Calculated properties

Within r2SCAN meta-GGA, the (10-10) surface of Y3Rh2Au3 [P-62m] (12.3 Å film) is found to have a WF of 3.42 eV.

Within BLYP, a (110)-oriented surface of ordered Mg0.5Zn0.5Sc [Fm-3m, No. 225] (thickness t = 9.7 Å) is found to have a WF of 2.74 eV.

A (001) film of VMo (about 12 Å thick ({100} on the underlying cubic axes)) was studied in GGA-PBEsol, where its WF equals 4.14 eV.

Within HSE06 hybrid DFT, a (100)-oriented surface of AlAg2 [P4/nmm, No. 129] (thickness t = 5.7 Å) is found to have a WF of 4.38 eV.

Within r²SCAN+rVV10, N incorporated on the S sublattice (N(S)) in a sheet of GeS (11.1% N doping) (remark: doubtful: a missing or small moment may come from starting with too little spin, or none) is found to have a WF of 6.06 eV.

Within r²SCAN-L, the (11-20) surface of Ni2CuAl4 [R-3m] (10.1 Å film) is found to have a WF of 4.61 eV.

The (100) surface of Ga2Al3O8 [C2/m] (4.5 Å film) was studied in DFT-LDA, where its WF equals 6.74 eV.

Within WC, a (100)-oriented surface of Al4InPSb4 [I-4, No. 82] (thickness t = 4.8 Å) is found to have a WF of 4.68 eV.

Within GGA-PBEsol, a (100)-oriented surface of Cu3Ni2Y2 [C2/m, No. 12] (thickness t = 13.2 Å) is found to have a WF of 3.20 eV.

Within r2SCAN meta-GGA, a slab model of the (110) surface of MnMoAs (~8 Å thick, indexed on the ordered crystal's axes) (remark: doubtful) is found to have a WF of 4.35 eV.

A (001)-oriented surface of InCo8 [I4/mmm, No. 139] (thickness t = 3.6 Å) was studied in r2SCAN meta-GGA, where its WF equals 4.39 eV.

Within r²SCAN-L, a (001) film of PtPd8Sn2 (about 12 Å thick (on the ordered crystal's own axes)) is found to have a WF of 4.75 eV.

Within HSE06 hybrid DFT, a (100)-oriented surface of AuScCaTe3 [P21/m, No. 11] (thickness t = 7.8 Å) is found to have a WF of 4.42 eV.

A (10-11)-oriented surface of Ni3Pd2 [R-3m, No. 166] (thickness t = 6.8 Å) was studied in r2SCAN meta-GGA, where its WF equals 4.69 eV.

Within WC, a (110)-oriented surface of RuV8 [I4/mmm, No. 139] (thickness t = 6.3 Å) is found to have a WF of 4.43 eV.

Within GGA-PBEsol, a (100)-oriented surface of NbCoGe2 [P4/nmm, No. 129] (thickness t = 3.7 Å) is found to have a WF of 4.38 eV.

Within MS-B86bl, a (001)-oriented surface of Al6Ta [I4/mmm, No. 139] (thickness t = 14.3 Å) is found to have a WF of 4.28 eV.

A (0001)-oriented surface of Cu3Zr [P63/mmc, No. 194] (thickness t = 8.4 Å) was studied in r2SCAN meta-GGA, where its WF equals 4.27 eV.

A (110)-oriented surface of Al4Cu3Co [P4/mmm, No. 123] (thickness t = 6.2 Å) was studied in r²SCAN+rVV10, where its WF equals 4.74 eV.

A (110)-oriented surface of Cu3Pt2 [P42/m, No. 84] (thickness t = 8.2 Å) was studied in HISS, where its WF equals 4.76 eV.

A (110)-oriented surface of InHf2B2 [Cmmm, No. 65] (thickness t = 12.1 Å) was studied in r2SCAN meta-GGA, where its WF equals 3.68 eV.

Within r²SCAN+D4+SOC, a (100)-oriented surface of Al7Ga5 [C2/m, No. 12] (thickness t = 19.7 Å) is found to have a WF of 4.26 eV.

The (11-20) surface of CoPtNi3 [R3m] (6.4 Å film) was studied in HSEsol, where its WF equals 4.53 eV.

Within mBEEF, a (11-20)-oriented surface of IrKS2 [R-3m, No. 166] (thickness t = 3.7 Å) is found to have a WF of 2.88 eV.